DFT results

| crystal | symmetry | functional | computed bandgap energy [eV] | experiment |
|---|---|---|---|---|
| LuAlO3 perovskite | - | G0W0 with spin-orbit coupling | 8.72 | - |
| SrCa2SnTe4 | Cm | DFT-HSE06 | 0.96 | - |
| CF | P-3m1 | DFT-HSE06 | 4.69 | CF (fluorographene): optical gap 3.8 eV (298 K, sheets dispersed in acetone, band-to-band emission peak, photoluminescence) |
| CsSc2Te2 | I4/mmm | DFT-r2SCAN | 0.00 | - |
| RbMgBi | P4/nmm | G0W0 with spin-orbit coupling | 0.76 | - |
| Th2(CN2)N2 | P-3m1 | DFT-HSE06 | 3.11 | - |
| Ca3N2 | C2/m | DFT-HSE06 | 2.43 | Ca3N2 (α, anti-bixbyite, Ia-3): band gap 1.55 eV |
| BaSr11Fe8O24 | Cm | r2SCAN+U | 2.29 | - |
| Rb4AsBr3 | P21 | DFT-HSE06 | 1.34 | - |
| Cr2GeO5 | C2/c | DFT-HSE06 | 4.29 | - |
| CuIn2Al2F15 | P-1 | DFT-HSE06 | 3.74 | - |
| Ni3InSbS2 | R-3m | DFT-r2SCAN | 0.00 | - |
| Hf3Ti12WO32 | P1 | DFT-HSE06 | 1.51 | - |
| Y2Ge3Te6 | C2/m | DFT-HSE06 | 1.57 | - |
| Be3TaN3 | P-6m2 | DFT-r2SCAN | 1.71 | - |
| GeSb3Te6 | R-3m | DFT-HSE06 | 0.00 | - |
| YScRh2Te2 | I-42d | DFT-HSE06 | 1.02 | - |
| LiBiO2(OH)2 | P21/c | DFT-HSE06 | 2.24 | - |
| TlPbF3 | Pnma | DFT-HSE06 | 3.87 | - |
| CsBeSbSiTe2 | P2221 | HSE06+D3 | 0.00 | - |
| brownmillerite Sr2ScGaO5 | - | HSEsol | 4.53 | - |
| BaRu2Zn9 | I41/amd | r2SCANh | 0.00 | - |
| ZnCrO4 | Cmcm | DFT-HSE06 | 3.34 | - |
| Al2CrTe4 | P-3m1 | r2SCAN+U+rVV10 | 0.00 | - |